Calculations on NbMoB<sub>3</sub> (Cmcm, no. 63) with r²SCAN yield a volume-normalized absorption cross section of a small nanosphere in water (400–700 nm) of 16 μm²/μm³ and a volume-normalized absorption cross section of a small nanosphere in water (700–1350 nm) of 3.0 μm²/μm³.

Calculations on molybdenum difluoride dioxide (Cmcm, no. 63) with r²SCAN+rVV10 yield an EFG V<sub>zz</sub> (Mo) of 7.09 ×10²¹ V/m², an EFG asymmetry (Mo) of 0.67, an unsigned quadrupole coupling constant (QCC) of Mo of 3.77 MHz, a highest-frequency Mo NQR line of 1.06 MHz, an EFG V<sub>zz</sub> (O) of -2.29 ×10²¹ V/m² and an EFG asymmetry (O) of 0.18.

With r²SCAN, we obtain for calcium metasilicate (C2/m, no. 12) a C11 of 141 GPa, a C12 of 58.5 GPa, a C13 of 34.0 GPa, a C22 of 218 GPa, a C23 of 42.6 GPa and a C33 of 171 GPa.

With r²SCAN+U+rVV10, we obtain for Cs<sub>2</sub>MnInCl<sub>6</sub> (R-3m, no. 166) a splitting between the top valence band and the next same-spin band of 0.54 eV.

With r²SCAN, we obtain for Mg2Ru5AlP2 (P4/mbm) a formation energy of -0.53 eV/atom.

Calculations on CsTlPaBr<sub>6</sub> (P-31c, no. 163) with r²SCAN+rVV10 yield a formation energy of -1.61 eV/atom.

With r²SCAN, we obtain for La<sub>3</sub>MgZn (Cmcm, no. 63) a C44 of 31.6 GPa, a C55 of 15.9 GPa and a C66 of 30.9 GPa.

With r²SCAN, we obtain for CaPd<sub>4</sub>Ga<sub>8</sub> (I4/mmm, no. 139) a C11 of 187 GPa, a C12 of 83.7 GPa, a C13 of 67.7 GPa, a C33 of 178 GPa, a C44 of 42.4 GPa and a C66 of 42.4 GPa.

Calculations on Ca3In2Si4 (C2/m) with r²SCAN yield an imaginary part of the interband dielectric function at 3 eV of 23 and an imaginary part of the interband dielectric function at 5 eV of 6.7.

With r²SCAN, we obtain for La4Au (I4/mmm) an imaginary part of the interband dielectric function at 0.5 eV of 43, an imaginary part of the interband dielectric function at 0.75 eV of 37, an imaginary part of the interband dielectric function at 1 eV of 37, an imaginary part of the interband dielectric function at 1.25 eV of 41, an imaginary part of the interband dielectric function at 1.5 eV of 33 and an imaginary part of the interband dielectric function at 2 eV of 22.

With r²SCAN, we obtain for NaSr<sub>2</sub>WO<sub>6</sub> (P2<sub>1</sub>/c, no. 14) an electronic density of states N(E<sub>F</sub>) with SO coupling of 0.16 per eV per atom.

With r²SCAN, we obtain for La<sub>2</sub>Cu<sub>4</sub>Sn<sub>3</sub>Ge (P-4m2, no. 115) a calculated energy gap of 0.00 eV.